Q: What does HSE06-D3(BJ)//r²SCAN+rVV10 give for the etch step (*Ge)(*Si)(*SiF)GeF + H(g) → (*Ge)(*SiF)GeHF + *Si• (H• breaking the Ge-Si back bond, from the Ge side) on fluorine-passivated Si0.5Ge0.5(100)-2×1 surface with a single F bonded to every dimer atom (at a site with one Ge that starts bonded to F at 1.75, Si at 2.40, Si at 2.47 and Ge at 2.44 Å, whose 2.40 Å bond breaks, 1.22 nm² cell) (remark: not checked against measurements; one random arrangement of the alloy)?
A: The reaction energy (from the separated reactants to the product) is -0.93 eV and the reaction energy (from the separated reactants to the product, at the best site found) is -1.02 eV.

Task: estimate the HSE result for N on O's site next to a vacancy of O in cubic Y2O3 (Ia-3) (charge +2, spin 1/2, about C1 symmetry, nucleus: N with 4 Y at 2.21 to 2.89 Å, part of the defect and with the most spin).
Answer: principal ¹⁴N hyperfine value (smallest in size) -21.0 MHz, principal ¹⁴N hyperfine value (middle in size) -21.6 MHz, principal ¹⁴N hyperfine value (largest in size) 86.8 MHz and core-polarization part of the isotropic ¹⁴N hyperfine coupling -37.7 MHz

Q: What does HISS give for the complex formed by H at an interstitial site and C incorporated on the O sublattice (H_i–C_O) in bixbyite In2O3 (Ia-3) (overall spin moment 1 μB when the defect charge is 0, 0 μB when it is -1) (remark: one charge is never the lowest (negative U); such values missed their lab check)?
A: The vertical photoionization energy (electron release from charge -1) is 1.73 eV.

Task: estimate the r²SCAN on HSE06 geometries result for the complex formed by Nb incorporated on the Zr sublattice and La incorporated on the Zr sublattice (Nb_Zr–La_Zr) in m-ZrO2 (charge -1, spin 1/2, about C1 symmetry, nucleus: Zr with 7 O at 2.06 to 2.27 Å, 3.4 Å from the atom with the most spin) (remark: not checked against measurements).
Answer: quadrupole coupling eQVzz/h of ⁹¹Zr -23.3 MHz

Task: estimate the r²SCAN+rVV10 on rescaled rev-vdW-DF2 geometries result for inward diffusion of O at the TiN(100) surface (adsorbed oxygen at 5.6 atoms per nm² (4 per cell), only the most loosely bound atom leaving the adlayer, from its most favorable surface site to its most favorable site at most 2.15 Å below the surface) (remark: not checked against measurements; metastable, as a structure with a displaced host atom lies lower; a lower route may have been missed).
Answer: overall barrier (without zero-point energy) 3.02 eV

Q: What does HSE06 on r²SCAN geometries give for an O atom (bonded to 2 Ga and 1 Zn; 3.89 Å from the defect) at interstitial H (charge +1; as a hydroxyl; nearest metals Zn at 2.3 Å, Ga at 2.3 Å, Zn at 2.4 Å, Ga at 2.6 Å and Ga at 2.6 Å) in amorphous Ga-Zn oxide (Ga:Zn = 1:1) (remark: such values missed their lab check; a learned potential made the glass; the sign means little, as η is near 1)?
A: The quadrupole coupling C_Q of ¹⁷O is 4.77 MHz.

Task: estimate the rev-vdW-DF2 result for N2 adsorbed on Ir(111) precovered with 2.9 CH2CHCH2 per nm² (1.03 nm² cell).
Answer: net Bader charge on the adsorbate -0.28 e, work function change on adsorption 0.23 eV and highest harmonic wavenumber of the adsorbate 2088 cm-1

Task: estimate the HISS result for interstitial H near the interface of non-crystalline SiO2 on β-Ga2O3(010) (1.6 Å into the amorphous SiO2 from interface 2, bonded to 1 O at charge +1, bonded to 1 Ga at charge -1, Fermi level at the VBM of β-Ga2O3, against H2 molecules) (remark: one site in one model; its depth differs with its charge; not checked against measurements).
Answer: formation energy (charge -1) 4.32 eV

Task: estimate the r²SCAN+rVV10 with HSE06 band edges result for Ti at an interstitial site (Ti_i) in antimonselite (Sb2Se3) (remark: a lower state may be missing; a charge may not be stable).
Answer: zero phonon line (hole capture at charge +3) 0.81 eV, relaxation energy (hole capture at charge +3) 0.30 eV, mean phonon energy (hole capture at charge +3) 19 meV, lower bound on the Huang Rhys factor (hole capture at charge +3) 15.3, classical barrier to nonradiative capture (hole capture at charge +3) 0.22 eV and emission width at 300 K (hole capture at charge +3) 0.30 eV

Task: estimate the HSE06 on r²SCAN geometries result for an O atom (bonded to 2 In and 1 Ga; 3.17 Å from the defect) at an O vacancy with one H 2.1 Å away (charge -1; as H on metal; the missing O was bonded to 1 In and 2 Ga; the metals nearest to the vacant site are Ga at 1.4 Å, In at 1.7 Å, Ga at 2.5 Å, Ga at 3.4 Å and Ga at 3.4 Å) in non-crystalline In-Ga oxide of metal composition In:Ga = 1:1 (remark: such values missed their lab check; a learned potential made the glass; the structure isn't a minimum in HSE06; metals trap two of the electrons, and in HSE06 such forms are almost never as stable as charge +1).
Answer: quadrupole coupling C_Q of ¹⁷O 5.24 MHz

Task: estimate the HSE result for W on Ga's site in beta-Ga2O3 (C2/m) (charge +1, spin 1, on the Ga site with 6 O at a mean 2.00 Å, about C1 symmetry, nucleus: Ga with 6 O at 1.92 to 2.08 Å, 3.1 Å from the atom with the most spin) (remark: the isotropic part lacks core polarization).
Answer: isotropic ⁶⁹Ga hyperfine coupling a 109 MHz and axial ⁶⁹Ga hyperfine coupling b (A∥ = a + 2b) 1.75 MHz

Q: What does CCSD(T)//ωB97X-D3(BJ) give for the gas-phase dissociation Ir(CO)(PMe3) → Ir(CO) + PMe3 (remark: not checked against measurements)?
A: The bond dissociation energy at 0 K is 2.34 eV.